When Hf$_{3}$ZrTi$_{2}$C$_{3}$N$_{3}$ (No. 157) is calculated with rev-vdW-DF2 (remark: doubtful: it includes the strain energy of another functional's geometry), the excess enthalpy over a mechanical mixture of P3m1 HfZrCN and P3m1 HfTiCN is 13.67 meV/atom.